Calculated properties

Q: What does rev-vdW-DF2 give for Ti(CH3CH(CH3)O)3(NH) adsorbed on N/Ti-terminated TiN(100)?
A: The shortest bond from adsorbate Ti to surface N is 1.91 Å, the shortest bond from adsorbate Ti to surface Ti is 2.81 Å, the shortest bond from adsorbate O to surface Ti is 2.05 Å, the shortest bond from adsorbate N to surface Ti is 2.00 Å, the C-C bond length within the adsorbate is 1.53 Å and the longest Ti-O bond length within the adsorbate is 2.07 Å.